MgHfPd2Bi2 in I-42d was studied in r2SCAN meta-GGA, where its sunlight absorbed by an opaque piece equals 53 %, its daylight through a 10 nm film equals 22 %, its width of hyperbolic range equals 0.00 eV and its mean interband ε2 from 800 to 2500 nm equals 14.